Calculated properties

Crystal; Space group; Case; Theory; Result; measured
monoclinic Co5Al3O12; C2/m, #12; -; r2SCAN+U; formation energy -1.9 eV/atom; -
triclinic AgMoF6; P-1, #2; element: Li; r2SCAN+U; "mean binding energy of Li in the voids 3.95 eV per atom; mean voltage on filling with Li 3.95 V; swelling on filling with Li 1.5 %; Li atoms taken up per formula unit 1; energy above rivals once filled with Li 31 meV per atom"; -
Ba3N2; R-3c; -; r²SCAN; "density 5.52 g/cm³; cohesive energy 3.64 eV/atom"; Ba3N2 (phase not stated): density = 4.783 g/cm³ (298 K)
monoclinic stannous chloride; Cm, #8; -; a learned potential, which relaxed it where DFT didn't; "volume, as a learned potential alone relaxes it 25.77 Å³ per atom; formation energy, as a learned potential alone relaxes it -1.150 eV per atom; energy above rivals, as a learned potential alone relaxes it 16 meV per atom"; -
Mn3Ir2Au; P4/mmm; -; r²SCAN; net magnetic moment 0.0 μB/atom; -
rhombohedral Zn2WTe2Cl4; R3m, #160; -; r2SCAN+rVV10; formation energy -1.0 eV/atom; -
spinel manganese chromite; -; -; r2SCAN+U; "largest atomic moment 4.02 μB; magnetisation 0.15 T"; saturation moment per atom = 0.166 μB (spinel, 0 K)
Os2VGa; Fm-3m; -; r²SCAN; net magnetic moment 0.0 μB/atom; -
tetragonal AcTaO4; I41/a, #88; -; r²SCAN; "shear modulus 32 GPa; Young's modulus 88 GPa"; -
rhombohedral LiCoFe4O8; R3m, #160; -; r2SCAN+U; density 4.72 g/cm³; -
hexagonal Ca6GaBi2; P-62m, #189; -; r2SCAN+rVV10; formation energy -0.7 eV/atom; -
cubic Li2MnF4; Fd-3m, #227; -; GGA-PBE; "largest atomic moment 3.97 μB; magnetisation 0.00 T; lead of parallel spins over the best other order -18 meV per magnetic atom"; -